First-principles data

- W₂SSe₃ (space group P3m1): LDA calculated band gap 0.9 eV
- SnMoTe4 (space group P3m1): r2SCAN+rVV10 density of states within about 0.2 eV of the Fermi level 0.548 states/eV per atom